Simulation summary

monoclinic CuAsSe2 (No. 8)
functional: r²SCAN+rVV10
real part of the relative permittivity at 633 nm: 13
Im(ε) at 633 nm: 7.7

hexagonal LaAgSb (No. 194)
functional: r²SCAN+rVV10
real part of the relative permittivity at 633 nm: 13
Im(ε) at 633 nm: 21

ZrNiPtZn (I-4m2)
functional: r2SCAN meta-GGA
real part of the relative permittivity at 633 nm: 3.8
Im(ε) at 633 nm: 25

monoclinic V2Ni8Ge (No. 12)
functional: r2SCAN meta-GGA
real part of the relative permittivity at 633 nm: -2.2
Im(ε) at 633 nm: 34

rhombohedral ScHf4P5 (No. 166)
functional: r2SCAN meta-GGA
real part of the relative permittivity at 633 nm: 0.32
Im(ε) at 633 nm: 8.0

La3TeO7 (Cmcm)
functional: r2SCAN meta-GGA
real part of the relative permittivity at 633 nm: 4.6
Im(ε) at 633 nm: 0.03

rhombohedral BaCaPtAl (No. 160)
functional: r²SCAN+rVV10
real part of the relative permittivity at 633 nm: -8.7
Im(ε) at 633 nm: 9.1

tetragonal MnFePt6 (No. 123)
functional: r2SCAN meta-GGA
real part of the relative permittivity at 633 nm: -10
Im(ε) at 633 nm: 33

tetragonal ZrRhIrSn (No. 119)
functional: r2SCAN meta-GGA
real part of the relative permittivity at 633 nm: 12
Im(ε) at 633 nm: 21

monoclinic Au5Al (No. 12)
functional: r2SCAN meta-GGA
real part of the relative permittivity at 633 nm: -15
Im(ε) at 633 nm: 9.5

hexagonal SrPd2Ag3 (No. 191)
functional: r2SCAN meta-GGA
real part of the relative permittivity at 633 nm: -5.5
Im(ε) at 633 nm: 9.0

tetragonal Ti5FeCo4 (No. 123)
functional: r2SCAN meta-GGA
real part of the relative permittivity at 633 nm: 13
Im(ε) at 633 nm: 21

monoclinic BaPt4Ge (No. 12)
functional: r2SCAN meta-GGA
real part of the relative permittivity at 633 nm: -0.55
Im(ε) at 633 nm: 20

tetragonal Mg2Ir (No. 140)
functional: r2SCAN meta-GGA
real part of the relative permittivity at 633 nm: -2.1
Im(ε) at 633 nm: 11

orthorhombic Ti6C4Bi (No. 63)
functional: r2SCAN meta-GGA
real part of the relative permittivity at 633 nm: 6.3
Im(ε) at 633 nm: 17

tetragonal MgZrPd2Bi2 (No. 122)
functional: r2SCAN meta-GGA
real part of the relative permittivity at 633 nm: 15
Im(ε) at 633 nm: 21